Simulation summary

[LDA on r2SCAN+rVV10 geometries] short-circuited Ag/PbZr0.5Ti0.5O3/Ag heterostructure (tetragonal P4mm film, all layers (001)-oriented), 17 cation planes thick, ending in PbO, ordered alloy, fcc Ag strained to fit the film, single domain (remark: the same calculation in r2SCAN+rVV10 missed its lab check; an interface reacted; includes any change in the interface's bonding): electron barrier change ΔΦn upon polarization switching (away from the electrode minus toward it) = 0.36 eV
[PBEsol on r2SCAN+rVV10 geometries] short-circuited Ir/KNbO3/Ir heterostructure (tetragonal P4mm film, all layers (001)-oriented), 17 cation planes thick, ending in NbO2, fcc Ir strained to fit the film, abrupt single-domain model (remark: the same calculation in r2SCAN+rVV10 missed its lab check; sensitive to the k-mesh; carriers spilled into the film in r2SCAN+rVV10, so barriers and fields reflect a pinned band edge, not the interface; includes any change in the interface's bonding): electron barrier change ΔΦn upon polarization switching (away from the electrode minus toward it) = 0.65 eV
[r2SCAN+rVV10] shorted FeCAP made of (001)-oriented Pca21 Hf0.5Zr0.5O2 and Mo(110) electrodes, 8 cation planes thick, ordered alloy, bcc Mo strained to fit the film, abrupt single-domain model, polarization counted from cubic fluorite, with Al in place of all the outermost cations and 1/2 O removed for each outermost cation at its top interface, at the top electrode (remark: this method missed its lab check; includes any change in the interface's bonding): electron barrier change ΔΦn upon polarization switching (away from the electrode minus toward it) = 1.75 eV, ferroelectric modulation of the electron barrier height after scaling to a thick film (polarisation away from minus towards the electrode) = 2.21 eV, effective screening length λ_eff = 0.179 Å
[PBEsol with a finer k-mesh on r2SCAN+rVV10 geometries] metal-ferroelectric-metal stack of (111)-oriented Pca2_1 HfO2 and Si-terminated CoSi2(111) at zero bias, idealized single-domain stack with sharp interfaces, film of 6 cation planes, its in-plane lattice imposed on CoSi2 (CaF2 prototype), polarization taken as the change from cubic fluorite (remark: the same calculation in r2SCAN+rVV10 missed its lab check; the electrode is strained by up to 5.3%; includes any change in the interface's bonding): electron barrier change ΔΦn upon polarization switching (away from the electrode minus toward it) = -0.26 eV